{"compound": "Ti2Co3In", "space_group": "P-3m1", "method": "r2SCAN", "5p orbital population per In atom (occupied states)": 2.8, "occupied In 5p band center relative to the Fermi level [eV]": -3.21}
{"compound": "triclinic CsMoH2Cl8", "space_group": "P-1, No. 2", "method": "r²SCAN+U+rVV10", "volume per atom [A^3/atom]": 24.5}
{"compound": "tetragonal Ta4VSi3", "space_group": "I4/mcm, No. 140", "method": "r2SCAN", "DOS(EF) (with SOC) [per eV per atom]": 0.40, "E_coh (SOC) [eV/atom]": 6.73}
{"compound": "monoclinic LiSbSeS", "space_group": "Cc, No. 9", "method": "r²SCAN shifted to the HSE06 gap", "b-axis refractive index at 589 nm": 1.98, "refractive index at 589 nm for light polarized along c": 3.38, "refractive index at 589 nm normal to the bc plane": 3.24}
{"compound": "monoclinic Mg2NiSbO6", "space_group": "P2_1/m, No. 11", "method": "r²SCAN+U", "compression modulus [GPa]": 163}
{"compound": "Chevrel-type CdMo6S8", "method": "r2SCAN", "average Cd Bader charge [e]": 1.00, "average Mo Bader charge [e]": 1.03, "average S Bader charge [e]": -0.90}
{"compound": "tetragonal MgPd14In", "space_group": "P4/mmm, No. 123", "method": "r2SCAN", "average interband ε₂ between 800 and 2500 nm": 51}
{"compound": "monoclinic BaCuZnF7", "space_group": "P2_1/c, No. 14", "method": "r2SCAN", "net magnetic moment μ [μB per atom]": 0.00}
{"compound": "tetragonal Ti4Nb3In", "space_group": "P4/mmm, No. 123", "method": "r2SCAN", "average Ti Bader charge [e]": 0.82, "average Nb Bader charge [e]": -0.70, "average In Bader charge [e]": -1.17}
{"compound": "tetragonal SrPtSi3", "space_group": "I4mm, No. 107", "method": "r2SCAN", "volume per atom [A^3/atom]": 18.5}
{"compound": "monoclinic Ta2PtS7", "space_group": "C2/m, No. 12", "method": "r²SCAN+rVV10", "elastic constant C11 [GPa]": 34.3, "elastic constant C12 [GPa]": 7.9, "elastic constant C13 [GPa]": 18.7, "elastic constant C22 [GPa]": 189, "elastic constant C23 [GPa]": 28.8, "elastic constant C33 [GPa]": 90.8}
{"compound": "monoclinic CaAgScS3", "space_group": "P2_1/m, No. 11", "method": "r²SCAN shifted to the HSE06 gap", "long-wavelength limit of the optical refractive index n∞": 2.58, "electronic dielectric constant": 6.65, "refractive index n (λ = 589 nm)": 2.80, "long-wavelength refractive-index anisotropy": 0.035, "birefringence at 589 nm": 0.073, "direct absorption onset at α = 1 μm⁻¹ [eV]": 2.52}